HISS gives As on Ga's site near the interface of Al2O3 on As-terminated In0.5Ga0.5As(001) (top interface Al$_{2}$O$_{3}$/In$_{0.5}$Ga$_{0.5}$As(001) with As termination, no. 1, 8.3 Å on the In$_{0.5}$Ga$_{0.5}$As side) (remark: one site in one model; shallow levels aren't counted) a stable charge state at the VBM of In$_{0.5}$Ga$_{0.5}$As of 2 e and a stable charge state at the CBM of In$_{0.5}$Ga$_{0.5}$As of 0.00 e.